DFT results

GGA-PBEsol gives Al1 Mo1 Ta1 W5 (space group R3m) a formation enthalpy of 0.02 eV atom⁻¹. GGA-PBEsol gives Hf4 S5 Se3 (space group Cm) a formation enthalpy of -1.49 eV atom⁻¹. SevenNet-0 (machine-learned potential) gives Pd1 Pt1 W6 (space group P4/mmm) a formation enthalpy of -0.04 eV atom⁻¹. rSCAN predicts that Ba1 O6 Sr1 Ta2 (space group P4/mmm) (remark: doubtful: it includes the strain energy of another functional's geometry) has a formation enthalpy of -3.16 eV atom⁻¹. GGA-PBE predicts that Ni2 O5 Sr2 (space group P4/mmm) has a formation enthalpy of -1.63 eV atom⁻¹. r2SCAN+rVV10 predicts that Ge2 O5 Sc2 (space group P-3m1) has a formation enthalpy of -2.28 eV atom⁻¹. GGA-PBE predicts that Ge2 Hf1 O8 Zr1 (space group Pm) has a formation enthalpy of -2.47 eV atom⁻¹. SevenNet-l3i5 (machine-learned potential) predicts that ScN (space group P63/mmc) has a formation enthalpy of -1.64 eV atom⁻¹. As measured, ScN (Fm-3m) has a formation enthalpy of -285 kJ/mol (298 K). LDA predicts that Fe6 Li1 P4 (space group P-6m2) (remark: doubtful: it relaxed to a cell whose proportions differ from the given one's by over 8%) has a formation enthalpy of -0.75 eV atom⁻¹. PW91 predicts that V1 W1 (space group R-3m) (remark: doubtful: it includes the strain energy of another functional's geometry) has a formation enthalpy of 0.29 eV atom⁻¹. GGA-PBE predicts that Si1 Sn1 (space group P-3m1) has a formation enthalpy of 0.25 eV atom⁻¹. GGA-PBE gives Ge7 Si2 Sn1 (space group R3m) a formation enthalpy of 0.05 eV atom⁻¹. MACE-MPA-0+D3(BJ) (machine-learned potential) predicts that Al1 B1 N2 (space group Pmn21) has a formation enthalpy of -1.13 eV atom⁻¹. LDA gives PbSc2Te4 (space group R-3m) a formation enthalpy of -0.97 eV atom⁻¹. GGA-PBE gives C4 Hf1 Ta3 (space group C2/m) a formation enthalpy of -0.76 eV atom⁻¹. SevenNet-0 (machine-learned potential) predicts that Al2 Br8 K1 Rb1 (space group Cmmm) has a formation enthalpy of -1.36 eV atom⁻¹.